When a Ga atom (with a share of the trapped electrons; neighbours O at 1.84, 1.91 and 1.91 Å; nearest metal In at 2.64 Å; 1.71 Å from the defect) at an O vacancy holding one H (charge -1; as H on metal; the missing O was bonded to 1 In, 1 Ga and 1 Zn; nearest metals In at 1.6 Å, Ga at 1.7 Å, Zn at 2.5 Å, Zn at 2.7 Å and Ga at 3.7 Å) in InGaZnO$_{4}$ in the amorphous state is calculated with HSE06 on r²SCAN geometries (remark: such values missed their lab check; a learned potential made the glass; metals trap two of the electrons, and in HSE06 such forms are almost never as stable as charge +1), the ⁷¹Ga quadrupole coupling C_Q (eQV_zz/h) is -13.2 MHz and the electric field gradient asymmetry parameter is 0.68.